| Compound | Symmetry | Method | Remark | Hole mass (harmonic mean over directions) [m_e] |
|---|---|---|---|---|
| monoclinic YLuSi2O7 | #5 | DFT-PBE | - | 2.525 |
| rhombohedral As2FeAlO6 | #160 | DFT-PBEsol | doubtful | 2.401 |